| Crystal | Case | Theory | Remark | Peak energy of the proposed reaction pathway with respect to the gaseous reactant [eV] |
|---|---|---|---|---|
| the reaction SiH4* → SiH3* + H* on Mo(110) precovered with 1.7 (CH3)3CN per nm² | 1.75 nm² cell | optB88-vdW//rev-vdW-DF2 | the same calculation in rev-vdW-DF2 missed its lab check on clean surfaces' barriers; no saddle was found on the path | -2.40 |